{"formula": "FeCo2Ir2ZnGa2", "sg": "P4mm, tetragonal", "xc": "rVV10", "net magnetization [μB per atom]": 0.6}
{"formula": "ordered Sn0.25Si0.75O2", "sg": "C2, monoclinic", "xc": "r2SCAN", "average electron effective mass [m_0]": 0.72}
{"formula": "MgAg2TiSe4", "sg": "I-4, tetragonal", "xc": "r2SCAN+D3(BJ)", "orientationally averaged effective hole mass (harmonic average) [m_0]": 0.978}
{"formula": "SrAg3", "sg": "R-3m, rhombohedral", "xc": "SOGGA", "heat of formation [eV per atom]": -0.1}